Simulation summary

Mo2C [Pbcn] by PET-MAD (a learned potential that was trained on r²SCAN), at its own relaxed structure and not DFT's -> E$_{form}$ -0.12 eV/atom; vs experiment: formation enthalpy -52.3 kJ/mol (orthorhombic, 298 K)
monoclinic Ba1 O11 Ti5 [P2$_1$/c] by PBE+D3 -> high-frequency dielectric constant 5.92
scheelite-type PbWO$_4$ by PBE0 -> high-frequency dielectric constant 4.24; vs experiment: electronic permittivity 4.3 (single crystal, in the basal plane, 293 K, infrared reflectivity oscillator fit)
L21 Ni$_2$MnIn by revTPSS -> magnetic moment per atom 1.09 μ_B/atom; vs experiment: saturation moment per atom 1.1 μB